Computed values

Task: estimate the AM05 result for SrPtAs (space group P6̄m2).
Answer: ΔH_f -0.97 eV atom⁻¹

Q: What does r²SCAN give for Cu₄HfTe₄ (space group I4̄2m)?
A: The ΔH_f is -0.36 eV atom⁻¹.

Q: What does LDA give for Cd₃ZnHgSe₃Te₂ (space group Cm) (remark: doubtful: it includes the strain energy of another functional's geometry)?
A: The ΔH_f is -0.40 eV atom⁻¹.

Q: What does HSE06 give for LaSc₂NS₂ (space group P3̄m1)?
A: The ΔH_f is -1.98 eV atom⁻¹.

Q: What does HSE06 give for Cu₂CdSiS₂Se₂ (space group C2)?
A: The ΔH_f is -0.59 eV atom⁻¹.

Q: What does SCAN give for TiNbMoIr (space group F4̄3m)?
A: The ΔH_f is -0.65 eV atom⁻¹.

Task: estimate the LDA result for In2TlAl2Sb5 (space group Imm2).
Answer: ΔH_f -0.04 eV atom⁻¹

Q: What does SevenNet-0 (machine-learned potential) give for Ag3HfF7 (space group Cm)?
A: The ΔH_f is -2.25 eV atom⁻¹.

Task: estimate the r²SCAN result for Hf₆Ga₂C (space group P4/mmm).
Answer: ΔH_f -0.42 eV atom⁻¹

Task: estimate the BEEF-vdW result for ScRh₂Cu (space group P4/mmm).
Answer: ΔH_f -0.55 eV atom⁻¹

Task: estimate the PBEsol result for VCo3Te4 (space group P-43m).
Answer: ΔH_f -0.06 eV atom⁻¹

Task: estimate the LDA result for Ti₂GaO (space group R3m) (remark: doubtful: it includes the strain energy of another functional's geometry).
Answer: ΔH_f -1.71 eV atom⁻¹

Q: What does r²SCAN give for MgLaCuAu (space group R3m)?
A: The ΔH_f is -0.48 eV atom⁻¹.

Task: estimate the r²SCAN+SOC result for Ti₂WC₂ (space group R3m).
Answer: ΔH_f -0.76 eV atom⁻¹

Task: estimate the RPA@r²SCAN result for NaAlS₂ (space group P4̄m2).
Answer: ΔH_f -1.50 eV atom⁻¹

Q: What does SCAN+rVV10 give for LaY2TiO (space group P4/mmm)?
A: The ΔH_f is -1.17 eV atom⁻¹.

Q: What does TPSS give for Pt₄Al₇Sn (space group P4̄3m) (remark: doubtful: it includes the strain energy of another functional's geometry)?
A: The ΔH_f is -0.74 eV atom⁻¹.

Task: estimate the HSE06 result for Ga₂Al₃As₃Sb₂ (space group Imm2).
Answer: ΔH_f -0.41 eV atom⁻¹

Task: estimate the LDA result for Ba3SrZn2As2Sb2 (space group Pm).
Answer: ΔH_f -0.89 eV atom⁻¹

Q: What does HSE06 give for Ta₃NbMo₂ (space group P4/mmm)?
A: The ΔH_f is -0.14 eV atom⁻¹.

Task: estimate the MACE-MPA-0 (machine-learned potential) result for Ca₂AuCu (space group P4/mmm).
Answer: ΔH_f -0.44 eV atom⁻¹

Q: What does MS0 give for stannite Ag2CdGeSe4 (space group I-42m)?
A: The ΔH_f is -0.29 eV atom⁻¹.

Q: What does HSE06 give for SrRhGeSi₂ (space group I4mm)?
A: The ΔH_f is -0.65 eV atom⁻¹.

Task: estimate the r²SCAN result for MgRhPtAu (space group Pmmm).
Answer: ΔH_f -0.38 eV atom⁻¹

Q: What does SevenNet-0 (machine-learned potential) give for Ir₃Ru (space group P4/mmm)?
A: The ΔH_f is -0.01 eV atom⁻¹.

Q: What does PBEsol give for RbNa₂Bi (space group Fm3̄m)?
A: The ΔH_f is -0.38 eV atom⁻¹.

Task: estimate the HSE06 result for D019 Ti₃Sn.
Answer: ΔH_f -0.31 eV atom⁻¹

Task: estimate the optB88-vdW result for In₄AlSb₅ (space group R3m) (remark: doubtful: it includes the strain energy of another functional's geometry).
Answer: ΔH_f -0.10 eV atom⁻¹

Task: estimate the TPSS result for CdZn₄S₅ (space group R3m) (remark: doubtful: it includes the strain energy of another functional's geometry).
Answer: ΔH_f -0.72 eV atom⁻¹

Q: What does r²SCAN give for Ga₅N₃O₃ (space group Pmm2)?
A: The ΔH_f is -1.22 eV atom⁻¹.

Task: estimate the PBEsol result for B₃Al₄P₃As₄ (space group R3m).
Answer: ΔH_f -0.12 eV atom⁻¹

Q: What does r²SCAN+D3(BJ)-ATM give for YAgSSe (space group P21)?
A: The ΔH_f is -1.54 eV atom⁻¹.